Calculated properties

crystal & symmetry & method & result \\
\hline
MnHgCl4 & #166 & r2SCAN+U+rVV10 & effective mass of conduction electrons within the a–b plane 0.54 m_e; effective electron mass in the c direction 1.1 m_e \\
RbInSe2O6 & #62 & r2SCAN meta-GGA & electron effective mass along [010] 0.41 m_e; electron m* (∥ a) 0.47 m_e; effective electron mass in the c direction 0.72 m_e \\
SrAg2SiSeS3 & P1 & r2SCAN meta-GGA & me* at 2° from [110] 0.20 m_e; me* at 5° from [011] 0.29 m_e; me* at 6° from [101] 0.45 m_e \\
dicalcium diborate & #14 & r2SCAN meta-GGA & electron m* at 4° relative to the a axis 0.45 m_e; electron effective mass along [010] 0.61 m_e; me* at 4° from the ab-plane normal 0.67 m_e \\
RbBe2B3O7 & #31 & r2SCAN meta-GGA & effective electron mass in the c direction 0.52 m_e; electron m* (∥ a) 0.67 m_e; electron effective mass along [010] 0.91 m_e \\
KPbMnCl6 & C2/c & r2SCAN+U+rVV10 & me* at 13° from [101] 4.0 m_e; electron effective mass along [010] 7.6 m_e; me* at 16° from [10−1] 17 m_e \\
Sr(OH)Cl & P63mc & r2SCAN meta-GGA & effective mass of conduction electrons within the a–b plane 0.42 m_e; effective electron mass in the c direction 0.44 m_e \\
V2AlTlO8 & #12 & r2SCAN meta-GGA & me* at 3° from the ab-plane normal 1.5 m_e; electron effective mass along [010] 3.1 m_e; electron m* at 3° relative to the a axis 4.5 m_e \\
InLa2K3S6 & #12 & r2SCAN+rVV10 & electron m* (∥ a) 0.55 m_e; electron effective mass along [010] 0.57 m_e; conduction-band effective mass normal to the (001) plane 15 m_e \\
C12H16Br2N2Na2O7S2 & C2 & r2SCAN+rVV10 & me* at 6° from the ab-plane normal 5.4 m_e; electron effective mass along [010] 6.2 m_e; electron m* at 6° relative to the a axis 30 m_e \\
Ca4AsI5 & C2/m & r2SCAN+rVV10 & electron effective mass along [010] 0.52 m_e; electron m* at 10° relative to the a axis 0.56 m_e; me* at 10° from the ab-plane normal 0.69 m_e \\
CdLi2SiO4 & #62 & r2SCAN meta-GGA & electron effective mass along [010] 0.38 m_e; effective electron mass in the c direction 0.47 m_e; electron m* (∥ a) 0.51 m_e \\
CdCu2GeSe2S2 & #42 & r2SCAN meta-GGA & effective electron mass in the c direction 0.11 m_e; electron effective mass along [010] 0.12 m_e; electron m* (∥ a) 0.13 m_e \\
CeLa3Tl4Se8 & #166 & r2SCAN+rVV10 & effective mass of conduction electrons within the a–b plane 6.6 m_e; effective electron mass in the c direction 32 m_e \\
cobalt(IV) oxide & #12 & r2SCAN+U+rVV10 & electron effective mass along [010] 2.2 m_e; electron m* (∥ a) 4.0 m_e \\
FeCeCaN3 & #11 & r2SCAN meta-GGA & effective electron mass in the c direction 4.3 m_e; electron effective mass along [010] 14 m_e; me* (⊥ bc) 19 m_e \\